Simulation summary

Q: What does HSE06+D3 give for AgCd₂AlTe₄ [I-4, #82]?
A: The computed band gap is 1.83 eV.